DFT results

OH-terminated α-cristobalite SiO₂(101) with 4.9 OH nm⁻² as single silanols, reaction O-SiF3* + H2O → O-SiF2(OH)* + HF (co-reactant's ligand exchange; following O-H* + SiF4 → O-SiF3* + HF; the grafted Si is bonded to one O of the surface), 1.63 nm² supercell / HSE06-D3(BJ)//r²SCAN+rVV10 (remark: r2SCAN+rVV10 missed its lab check on barriers; a higher saddle may lie on the way) / barrier height ΔE‡ referenced to the adsorbed reactant state: 0.88 eV / E(TS) − E(separated reactants): 0.15 eV / reverse barrier from the adsorbed products: 0.70 eV / overall energy barrier including desorption (largest rise from any state to a subsequent one): 0.88 eV